Computed values

When C_Te in Bi3SbTe6 (space group #166) (ordered alloy, Wyckoff 6c, site NN: 3 Bi, d_avg = 3.07 Å) is calculated with HSE06 (remark: this charge state isn't settled), the C–Te nearest-neighbour bond length for charge +2 is 2.13 angstrom, the off-center distance of the C dopant, charge state +2 is 0.74 angstrom, the C–Bi nearest-neighbour bond length for charge -1 is 2.31 angstrom, the off-center distance of the C dopant, charge state -1 is 0.98 angstrom, the C–Bi nearest-neighbour bond length for charge -2 is 2.24 angstrom and the off-center distance of the C dopant, charge state -2 is 0.74 angstrom.